CCSD(T)//ωB97X-D3(BJ) gives gaseous BMe2(NMe3) (name: dimethyl(trimethylamine)boron) (remark: not checked against measurements) an IP_vert of 5.10 eV and an adiabatic ionization energy of 4.23 eV. DFT-HSE06 predicts that Fe substituting for Ga in alpha-gallium(III) nitride (charge -1, spin 2, about Cs symmetry, nucleus: Ga with 4 N at 1.90 to 1.96 Å, 3.18 Å from the atom with the most spin, mean of 2 alike) has a ⁶⁹Ga nuclear quadrupole coupling eQV_zz/h of -13.0 MHz, an asymmetry parameter of the electric-field-gradient (EFG) tensor of 0.22, a net unpaired spin inside the atomic Voronoi polyhedron of 0.006 electrons, a PAW-sphere s spin population of the atom of 0.001 electrons, a Np↑ − Np↓ in the atom's PAW sphere of 0.001 electrons and a Nd↑ − Nd↓ in the atom's PAW sphere of 0.002 electrons. DFT-PBEsol gives Sc,F-codoped monoclinic Hf0.5Zr0.5O2 (P21/c) with Sc on 6.25% of cation sites and F on 3.12% of anion sites (zero external stress, random alloy modelled by one Hf15Zr15Sc2O62F2 SQS) (remark: not checked against measurements) an energy above the polar orthorhombic phase (Pca2_1) of -54.4 meV per formula unit. DFT-r2SCAN gives Co impurity in tetragonal tantalum metal [P42/mnm] (remark: this method missed its lab check) an activation energy for interstitial diffusion at equilibrium, referenced to the most stable site of 2.68 eV. harmonic transition-state theory on rev-vdW-DF2 gives scission of Al(C2H5)3Br* into Al(C2H5)3* and Br* on γ-TiAl(110) terminated by Al (remark: this method missed its lab check on barriers) a log10 of the rate constant of the forward reaction in s⁻¹ at 200 °C of 8.5, a log10 of the rate constant of the forward reaction in s⁻¹ at 300 °C of 9.3, a log10 of the rate constant of the forward reaction in s⁻¹ at 400 °C of 9.9 and a 300 °C reverse rate constant per site at unit coverages, log10(k/s⁻¹) of 9.1. LAK on r²SCAN geometries predicts that the O atom (of those within 4 Å) whose 1s level changes most at an O vacancy (charge +2) in amorphous InGaZnO4 quenched at 3 K/ps (remark: such values missed their lab check; a learned potential made the glass; some sites aren't minima in HSE06; some sites include a lasting rearrangement of the glass) has a mean magnitude of the ¹⁷O quadrupolar coupling constant C_Q over 28 sites of 3.67 MHz, a smallest absolute ¹⁷O quadrupole coupling constant C_Q among 28 sites of 1.67 MHz, a ¹⁷O C_Q magnitude (max of 28 sites) of 6.43 MHz, a SD (1σ) of abs(C_Q) for ¹⁷O over 28 sites of 1.33 MHz, a ¹⁷O C_Q magnitude (mean of the 3 sites with 2 In and 2 Ga neighbors) of 2.31 MHz and a size of the quadrupole coupling C_Q of ¹⁷O (mean over the 3 sites where it's bonded to 2 In, 1 Ga and 1 Zn) of 2.38 MHz. r²SCAN+rVV10 gives a free-standing α-Ga2O3(11-20) slab (corundum, R-3c) with 6 cation layers (hkl in the 5.0 × 5.0 × 13.4 Å cell setting, 4 H2O/39 Å² adsorbed on each face) (remark: not checked against measurements; some molecules are loosely bound and turn easily; sensitive to the arrangement of H) a mean cation–O bond length for 4-coordinate O on the lower-vacuum-level side of 1.99 Å, an average net charge from Bader partitioning for oxygen bonded to 4 cations at the surface with the lower vacuum energy level of -1.32 e, an average bond length of OH bonded to 1 cation on the surface with the lower vacuum level of 1.88 Å, a mean QTAIM charge of OH bonded to 1 cation at the surface with the lower vacuum energy level of -0.67 e, an avg. bond length of OH bound to 2 cations (lower-E_vac face) of 1.94 Å and a mean Bader charge on OH coordinated to 2 cations on the lower-vacuum-level side of -0.66 e. r²SCAN-D4//ωB97X-D3(BJ) predicts that the electron-impact fragmentation of WH3 gas into a rearranged WH2⁺ cation and the atomic anion H⁻ (remark: not checked against measurements) has a thermochemical onset at 0 K of 10.63 eV. DFT-HSE06 predicts that near-interfacial O_i defect in an a-HfO2/a-InGaZnO4 stack (0.5 Å into the amorphous HfO2 from interface 1, bonded to 1 O + 1 Zn at charge +2, bonded to 1 Hf + 1 In + 1 Zn at charge -2) (remark: one site in one model; one charge is only metastable; the glass itself may hold the carrier; its depth differs with its charge; this method missed its lab check) has a defect level (0/-1) above EV of a-InGaZnO4 of 2.65 eV, an E_CBM(a-InGaZnO4) − ε(0/-1) of -0.03 eV, a defect level (0/-1) above EV of a-HfO2 of 2.37 eV and an E_CBM(a-HfO2) − ε(0/-1) of 3.18 eV. PBE0-D3(BJ)//ωB97X-D3(BJ) gives Br atom loss from gaseous SeO2Br to form SeO2 (remark: not checked against measurements) a BDE(0 K) of 0.45 eV. harmonic transition-state theory on rev-vdW-DF2 gives the reaction Rh(CH2CHCHCH2)(Cp)* → Rh(cyclo[CCHCHCHCH])(CH2CHCHCH2)* + H* on Rh(211) (remark: this method missed its lab check on barriers) a log10 of the rate constant of the forward reaction in s⁻¹ at 200 °C of 8.5, a log10 of the rate constant of the forward reaction in s⁻¹ at 300 °C of 9.2, a log10 of the rate constant of the forward reaction in s⁻¹ at 400 °C of 9.8, a 300 °C reverse rate constant per site at unit coverages, log10(k/s⁻¹) of 0.0 and a log₁₀ of the surface reaction probability per collision from the gas phase at 300 °C of 0.0. ωB97M-V/C-PCM//B3LYP-D4 gives the aqueous cleavage of the Ga-O bond of Ga(OH)2(H2O)-OSi(OH)3 (a cluster model of a silicate of Ga) by F⁻ (3 further explicit waters, etchant at 1 mol/L, a path on which the metal first binds the new group) (remark: this method missed its lab check; includes the metal's uptake of water; the metal may hold too few waters; forms with a further bridge, which can be much lower, were left out) a Gibbs energy change ΔG for forming the prereaction complex from the separated reactants at 25 °C of -21.5 kJ/mol, an activation free energy from the separated reactants to the first transition state (Ga–F bond formation) at 25 °C of 3.7 kJ/mol, a G(first intermediate) − G(separated reactants) at 25 °C (intermediate with the bond intact and a new non-water group on the metal) of -50.0 kJ/mol, a Gibbs free energy change from the isolated reactants to the second transition state (involving 2 H transfers) at 25 °C of 3.6 kJ/mol, a ΔG(separated reactants → Int2) at 25 °C, with the bond still intact and a new ligand other than water on the metal of -27.3 kJ/mol and a free energy of the third transition state (Ga-O bond breaking) with respect to the isolated reactants at 25 °C of -22.8 kJ/mol. PBEsol + Boltzmann transport with a constant mean free path gives CrB-type yttrium monosilicide (structure optimized with r2SCAN, axes chosen so that b > a > c) (remark: not checked against measurements) a transverse Lorentz-force magnetoresistance Δρ/ρ (mean over three axes, B × MFP = 100 T nm) of 0.64 %, a transverse Lorentz-force magnetoresistance Δρ/ρ (mean over three axes, B × MFP = 1000 T nm) of 30 %, an ordinary (orbital) longitudinal magnetoresistance averaged over three axes at a field–mean-free-path product of 100 T nm of 0.35 % and an ordinary (orbital) longitudinal magnetoresistance averaged over three axes at a field–mean-free-path product of 1000 T nm of 18 %. transition-state theory on optB88-vdW//r²SCAN+rVV10 gives the reaction C4H9S* + H* → BuSH at a full inhibitor layer of butanethiol (bound by BuSH + OH* → C4H9S* + H2O; 2.7 per nm²) on a-TiO2 with an OH site density of 4.1 sites/nm² (1.46 nm² supercell) (remark: r2SCAN+rVV10 missed its lab check on layers' densities and losses; one patch of a glass that a learned potential made; the reference surface relaxed to a lower form) an activation energy from the local Arrhenius slope for gaseous product desorption at 250 °C of 0.99 eV and a lg(k_des/s⁻¹) for gaseous product desorption, T = 250 °C of 8.1. r²SCAN+rVV10 predicts that the Al interstitial in 2H-molybdenum(IV) sulfide [P63/mmc] has a net atomic charge of Al from Bader analysis, defect charge state +3 of 2.38 e, a net atomic charge of Al from Bader analysis, defect charge state +2 of 2.26 e and a net atomic charge of Al from Bader analysis, defect charge state +1 of 2.12 e. scalar-relativistic r²SCAN predicts that an isolated Ir⁰–Pb⁰ atom pair (lowest state identified, spin-unrestricted SCF) has a difference between the numbers of majority- and minority-spin electrons at 1.8 Å of 1, a difference between the numbers of majority- and minority-spin electrons at 2 Å of 1, a difference between the numbers of majority- and minority-spin electrons at 2.2 Å of 1 and a difference between the numbers of majority- and minority-spin electrons at 2.4 Å of 1. ωB97M(2)//PBE0-D3(BJ) gives the gas-phase reaction [MnCl2]2 → 2 MnCl2 (remark: not checked against measurements; a ground state's spin is unsure) a heat of dissociation at 298 K of 147.7 kJ/mol. LAK + Boltzmann transport with a constant mean free path gives tetragonal BaPd2P4 [I4/mmm] (DFT-r2SCAN optimised crystal structure) (remark: not checked against measurements) a transverse Lorentz-force magnetoresistance Δρ/ρ (mean over three axes, B × MFP = 100 T nm) of 3.1 %, a transverse Lorentz-force magnetoresistance Δρ/ρ (mean over three axes, B × MFP = 1000 T nm) of 88 %, an ordinary (orbital) longitudinal magnetoresistance averaged over three axes at a field–mean-free-path product of 100 T nm of 1.0 % and an ordinary (orbital) longitudinal magnetoresistance averaged over three axes at a field–mean-free-path product of 1000 T nm of 21 %. transition-state theory on ωB97M-V//r²SCAN+rVV10 gives the reaction O-H* + Hf(NMe2)4 → O-Hf(NMe2)3* + HNMe2 (Hf(NMe2)4 = tetrakis(dimethylamido)hafnium) at a full inhibitor layer of methanethiol (bound by MeSH + OH* → CH3S* + H2O; 3.3 per nm²) on amorphous HfO2 with 6.7 OH per nm² (1.19 nm² cell, gas at 10 Pa) (remark: not checked against measurements; from a constrained structure, not a true saddle; one patch of a glass that a learned potential made; with estimated vibrations) a log10 kr (reverse reaction, kr in s⁻¹) at 250 °C of 11.1 and a base-10 logarithm of the reactive sticking coefficient, 250 °C of 0.0. DFT-r2SCAN predicts that an O atom (bonded to 4 In; 3.96 Å from the defect) at interstitial H (charge -1; as a hydroxyl; nearest metals Zn at 2.4 Å, Zn at 2.4 Å, Ga at 2.5 Å, Zn at 2.6 Å and Ga at 2.8 Å) in amorphous In-Ga-Zn-O (In:Ga:Zn = 4:2:3) (remark: such values missed their lab check; a learned potential made the glass; it may ionize in a larger cell; metals trap two of the electrons, and in HSE06 such forms are almost never as stable as charge +1) has a NQCC C_Q for ¹⁷O of 2.84 MHz and an EFG tensor asymmetry of 0.57. PBEsol + Landauer transport predicts that the Mo(110)–Ir(111) contact (bcc Mo, fcc Ir) (from bottom to top, interface supercell of 11:12 surface cells, strain no more than 1.8%, close-packed rows 13° off those of the crystal before) (remark: the same calculation in r2SCAN missed its lab check; an idealized interface) has a resistance-area product of 0.925 fΩ m², an average probability that an electron coming from the lower Mo is reflected of 48.0 %, a mean electron reflection probability for incidence from the upper Ir of 67.4 % and a Landauer conductance per unit cross-sectional area of 0.6244 ×10¹⁵ S/m². transition-state theory on optB88-vdW//r²SCAN+rVV10 predicts that the reaction [C5H12O2Si]H* + RuO4 → [C5H12O2Si]ORuO2(OH)* at a full inhibitor layer of trimethoxy(propyl)silane (bound by Si(nPr)(OMe)3 + H* → SiC5H13O2* + CH4O; 2.8 per nm²) on a-SiO2 with an OH site density of 4.1 sites/nm² (1.45 nm² periodic slab, gas held at 10 Pa) (remark: not checked against measurements; an unconfirmed saddle; one patch of a glass that a learned potential made; the product can fall back, so it assumes a further step that takes 1 s; the slab has a lower form; with estimated vibrations) has a common logarithm of the net per-site reaction rate in s⁻¹ at 150 °C, competition from other reactions ignored of -3.4, a common logarithm of the net per-site reaction rate in s⁻¹ at 250 °C, competition from other reactions ignored of -3.6 and a common logarithm of the net per-site reaction rate in s⁻¹ at 350 °C, competition from other reactions ignored of -4.9. rev-vdW-DF2 gives the band of the Hf-O stretch of OH bonded to Hf and In (mixed with the In-O stretch of OH bonded to Hf and In; skeletal bend at In bonded to six O; one mode per cell) at the reacting site after the step O-H* + HfCl4 → O-HfCl3* + HCl on In2O3(111) (bixbyite, hydroxylated, 3.4 bridging OH/nm²) (cell area 1.8 nm²) (remark: the product may have lower forms) a bond length averaged over the stretching bonds of 2.143 Å. HISS predicts that Cd on Si's site in zinc-blende SiGe [F-43m] (an ordered alloy, net spin 1 μB at charge -1 and 0 μB at charge -2) (remark: such barriers missed their lab check, and real ones can be far lower) has a non-radiative electron-capture barrier by Marcus theory, starting from charge state -1 of 0.35 eV and a Marcus hole-capture barrier, q = -2 of 0.43 eV. r²SCAN-D4//PBE0-D3(BJ) predicts that the gas-phase reaction BCl2(SH) → BCl2 + SH (remark: not checked against measurements) has an enthalpy of bond dissociation at 298 K of 420.3 kJ/mol. HSE06 + transition-state theory with a kT/h prefactor predicts that a near-interface V_O at the 4H-SiC(0001)/Al2O3 interface (0.8 Å into the amorphous Al2O3 from interface 1, the Si face, (0001), of 4H-SiC against Al2O3, total charge +1, reaction: H in the O vacancy → the vacancy + H on a nearby anion) (remark: one path at one site in one model; not checked against measurements) has a lg(kf/s⁻¹), ZPE-corrected, at 125 °C of -18.8 and a lg(kf/s⁻¹), ZPE-corrected, at 400 °C of -5.6. unimolecular rate theory on PBE0-D3(BJ) gives gaseous Al(N(CH3)2)2Cl (10 Pa in 100 Pa of N2) (remark: the same calculation in ωB97M-V missed its lab check on main-group rates) a log10 of the total first-order rate constant for one-step unimolecular decomposition, in s⁻¹, at 100 °C of -10.4, a log10 of the total first-order rate constant for one-step unimolecular decomposition, in s⁻¹, at 200 °C of -5.4, a log10 of the total first-order rate constant for one-step unimolecular decomposition, in s⁻¹, at 300 °C of -2.1, a log10 of the total first-order rate constant for one-step unimolecular decomposition, in s⁻¹, at 400 °C of 0.3 and a T(k_tot = 0.01 s⁻¹) for one-step unimolecular decomposition of 305 °C. B2GP-PLYP-D3(BJ)//ωB97X-D3(BJ) gives gaseous SiMe3Br (name: bromotrimethylsilane) (remark: not checked against measurements; the ion is at best metastable) an adiabatic electron affinity (anion is a weakly bound complex of fragments) of -0.63 eV and a vertical detachment energy (VDE) of the anion as a loosely bound fragment complex of 3.41 eV. r²SCAN on r²SCAN+rVV10 geometries gives a Cl atom (bonded to Ta, and to 2 Ru of the surface) of intact adsorbed TaCl5 on Ru(0001)-(2×2) with 0.25 ML of O in hcp sites (adsorbate coverage of 0.99 per nm²) an atoms-in-molecules (AIM) charge on Cl in the ground state of -0.48 e, a QTAIM charge of Cl in the presence of the core hole, including the hole's charge of -0.02 e and a gain in QTAIM electron population of the adsorbate due to the core hole (exaggerates the charge transfer) of 0.66. DD-PBE0 on HSE06 geometries gives N substituting for O in monoclinic HZO [Pc] (polar orthorhombic phase, Hf and Zr in alternate (001) planes, charge +2, spin 1/2, on the O site with 2 Hf and 1 Zr at a mean 2.11 Å, about C1 symmetry, nucleus: Zr with 7 O at 2.02 to 2.45 Å, 3.25 Å from the atom with the most spin) (remark: the isotropic part lacks core polarization) a ⁹¹Zr anisotropic hyperfine coupling constant b (A∥ = a + 2b) of -2.28 MHz. r²SCAN+rVV10 predicts that a Cu atom (bonded to 2 N; one of 2 alike) of gaseous (N,N'-diisopropylacetamidinato)copper dimer ([Cu(iPr-amd)]2) (isolated molecule) has a bonded Cu–N distance of 1.86 Å. ωB97X-D3(BJ) gives gaseous CF3COF⁺ (doublet, cation of: trifluoroacetyl fluoride) a ZPE correction of 0.681 eV, a lowest harmonic vibrational frequency of 28 cm-1 and a highest ν_harm of 2028 cm-1.